Calculated properties

With SevenNet-l3i5 (machine-learned potential), we obtain for Sr2Sb2O7 in Cmc21 a shear modulus (Hill average) of 60.51 GPa, a Young's modulus (Hill average) of 152.6 GPa, a highest zone-centre vibration of the computed cell of 727.0 cm⁻¹, a Poisson's ratio (Hill average) of 0.261, a longitudinal speed of sound in a polycrystal of 5.824 km/s and a transverse speed of sound in a polycrystal of 3.312 km/s. With SevenNet-0 (machine-learned potential), we obtain for Pb4SnS2Se3 in R-3m a shear modulus (Hill average) of 20.15 GPa, a Young's modulus (Hill average) of 52.72 GPa, an elastic constant C11 of 72.06 GPa, an elastic constant C12 of 27.97 GPa, an elastic constant C13 of 37.94 GPa and an elastic constant C33 of 59.71 GPa. Calculations on CsRbPdH4 in P-4n2 with SevenNet-l3i5 (machine-learned potential) yield a shear modulus (Hill average) of 3.76 GPa, a Young's modulus (Hill average) of 10.11 GPa, a highest zone-centre vibration of the computed cell of 1933 cm⁻¹, an energy of mixing from Cs2PdH4 and Rb2PdH4 in the P42/mnm structure of 5.983 meV/atom, a Poisson's ratio (Hill average) of 0.344 and a longitudinal speed of sound in a polycrystal of 2.199 km/s. Calculations on CsKTeSe in P3m1 with SevenNet-0 (machine-learned potential) yield a shear modulus (Hill average) of 5.52 GPa, a Young's modulus (Hill average) of 14.05 GPa, an elastic constant C11 of 17.66 GPa, an elastic constant C12 of 7.27 GPa, an elastic constant C13 of 6.88 GPa and an elastic constant C33 of 15.78 GPa.